DFT results

According to r²SCAN, a Si dangling bond (backed by three Si, a model of the Pb1 centre) near the interface of SiO$_{2}$ on Si(001), model 2 (1.1 Å into the Si from interface 2, total charge +1, reaction: Si-H → H in one of that atom's back bonds) (remark: one path at one site in one model; the same calculation in HSE06 missed its lab check) has an energy of the transition state relative to the neutral passivated site alone and a hole at the valence edge of Si of 2.01 eV and an energy of the final state relative to the neutral passivated site alone and a hole at the valence edge of Si of 1.62 eV.